Calculated properties

Compound, Space group, Case, lab value, Theory, Result
double perovskite Cs2NaBiF6, -, -, -, r²SCAN, ρ 5.29 g/cm3; cohesive energy 3.86 eV/atom
SrSc2ThO6, I-42m, -, -, r²SCAN, ρ 6.40 g/cm3; E_compound − E_competing phases 95 meV/atom; cohesive energy 7.00 eV/atom
LuPtIn2, Cmcm, -, -, r²SCAN, ρ 11.63 g/cm3; cohesive energy 4.51 eV/atom; electronic density of states at the Fermi level N(EF) 0.34 per eV per atom
BiBeCl5, C2/c, -, -, r²SCAN+rVV10, ρ 3.69 g/cm3; cohesive energy 3.26 eV/atom
SrCaSn2N4, R-3m, -, -, r²SCAN+rVV10, ρ 6.42 g/cm3; E_compound − E_competing phases 32 meV/atom; cohesive energy 4.38 eV/atom
Cr2Te2I, Pnma, -, -, r²SCAN+rVV10, ρ 5.92 g/cm3; E_compound − E_competing phases 59 meV/atom; cohesive energy 3.23 eV/atom; electronic density of states at the Fermi level N(EF) 0.43 per eV per atom
LiMn2AsO6, P1, -, -, r²SCAN+U, ρ 4.76 g/cm3; E_compound − E_competing phases 36 meV/atom
Na2Cr3Si2O8, I4, -, -, r²SCAN+U, ρ 3.49 g/cm3; E_compound − E_competing phases 305 meV/atom
Li2WO4, Fddd, -, -, PBE, ρ 3.86 g/cm3; cohesive energy 5.71 eV/atom
PbSeO3, P21/m, -, "density 7 g/cm³ (monoclinic, 298 K)", PBE, ρ 6.56 g/cm3; E_compound − E_competing phases -49 meV/atom; cohesive energy 4.01 eV/atom
Tl2TeI2Cl4, I4/m, -, -, r²SCAN, ρ 5.08 g/cm3; E_compound − E_competing phases 5 meV/atom; cohesive energy 2.36 eV/atom
Ti7AlH2, Fm-3m, -, -, r²SCAN, ρ 4.38 g/cm3; cohesive energy 4.33 eV/atom; electronic density of states at the Fermi level N(EF) 1.09 per eV per atom
NaLa2MnO6, P21/c, -, -, PBE, ρ 5.81 g/cm3; E_compound − E_competing phases 65 meV/atom; cohesive energy 5.72 eV/atom; electronic density of states at the Fermi level N(EF) 0.55 per eV per atom
KAg4F4, Cmmm, -, -, r²SCAN, ρ 6.39 g/cm3; E_compound − E_competing phases 0 meV/atom; cohesive energy 3.21 eV/atom; electronic density of states at the Fermi level N(EF) 0.08 per eV per atom
Rb2YbF4, Cmce, -, -, r²SCAN, ρ 4.81 g/cm3; E_compound − E_competing phases -2 meV/atom; cohesive energy 4.36 eV/atom
CeTa2B6, Immm, spin-restricted, -, PBE, ρ 9.41 g/cm3; cohesive energy 7.05 eV/atom; electronic density of states at the Fermi level N(EF) 0.64 per eV per atom
CaTi2O5, P-1, -, -, r²SCAN, ρ 3.60 g/cm3; E_compound − E_competing phases 5 meV/atom; cohesive energy 6.60 eV/atom
AgNO3 (silver nitrate), P63/m, -, AgNO3 (Pbca): density 4.352 g/cm³ (292 K), r²SCAN, ρ 4.46 g/cm3; E_compound − E_competing phases 25 meV/atom; cohesive energy 3.51 eV/atom
HfSCl, Pmmn, -, -, r²SCAN, ρ 6.01 g/cm3; E_compound − E_competing phases 26 meV/atom; cohesive energy 5.41 eV/atom; electronic density of states at the Fermi level N(EF) 0.33 per eV per atom
FeMoF6, Imma, -, -, r²SCAN+U, ρ 2.89 g/cm3; E_compound − E_competing phases 32 meV/atom
CaNiSi, Pnma, spin-restricted, -, r²SCAN, ρ 4.14 g/cm3; cohesive energy 4.31 eV/atom; electronic density of states at the Fermi level N(EF) 0.58 per eV per atom
NaLi2Sb, Fm-3m, -, -, r²SCAN+rVV10, ρ 3.38 g/cm3; E_compound − E_competing phases -15 meV/atom; cohesive energy 2.49 eV/atom
CrSi2, Fddd, -, "CrSi2 (C40, P6222): density 4910 kg/m³", r²SCAN, ρ 5.18 g/cm3; cohesive energy 4.48 eV/atom
CsAg2PS4, I222, -, -, r²SCAN+rVV10, ρ 4.19 g/cm3; E_compound − E_competing phases 14 meV/atom; cohesive energy 3.44 eV/atom
Si2P2Se, Cc, -, -, r²SCAN, ρ 3.12 g/cm3; E_compound − E_competing phases 27 meV/atom; cohesive energy 3.98 eV/atom
tetragonal scheelite BiVO4, I41/a, -, "BiVO4 (pucherite, Pbcn): density 6.63 g/cm³ (calculated from unit cell, X-ray)", r²SCAN+U+rVV10, ρ 7.13 g/cm3; E_compound − E_competing phases -67 meV/atom
ScAsO4 (scandium arsenate), I41/a, -, -, r²SCAN, ρ 4.93 g/cm3; E_compound − E_competing phases 10 meV/atom; cohesive energy 5.51 eV/atom
CsHfO2F, P4/mmm, -, -, r²SCAN+rVV10, ρ 7.89 g/cm3; E_compound − E_competing phases 236 meV/atom; cohesive energy 6.07 eV/atom
Gd2ONH, P3m1, -, -, r²SCAN, ρ 8.29 g/cm3; E_compound − E_competing phases 31 meV/atom; cohesive energy 5.73 eV/atom
Ag6CdO8, Fm-3m, -, -, r²SCAN, ρ 6.11 g/cm3; cohesive energy 3.02 eV/atom; electronic density of states at the Fermi level N(EF) 0.461 per eV per atom
Sr3SbI3, Pm-3m, -, -, r²SCAN+rVV10, ρ 4.35 g/cm3; E_compound − E_competing phases 9 meV/atom; cohesive energy 3.61 eV/atom
Mo2S3 (molybdenum sesquisulfide), P21/m, -, density 5.806 g/cm³ (x-ray), r²SCAN+D4, ρ 5.81 g/cm3; E_compound − E_competing phases 48 meV/atom; electronic density of states at the Fermi level N(EF) 0.33 per eV per atom